Simulation summary

TiMg₂SiN₄ (Pmn2₁), neutral Heᵢ center, 32-atom supercell, referenced to the pure elements / r2SCAN+rVV10 / ΔEf 1.3 eV
PdTi (P4/mmm), (110) surface, 21.7 Å thick / HISS / near-Fermi-level density of states (DOS, window half-width ≈ 0.2 eV) 0.741 states/eV per atom
SnPbSe₂ (P4/nmm), (100) surface, 4.4 Å thick / r2SCAN meta-GGA / E_surf 0.2 J m⁻²
NiMgN (P4/mmm) / PET-OMat-S (machine-learned potential) / formation energy from the elements -0.4 eV atom⁻¹